Q: What does r²SCAN+rVV10 give for a (100) slab of monoclinic FeSb8B7F64 (space group No. 6)?
A: The γ_surf is 0.12 J m-2.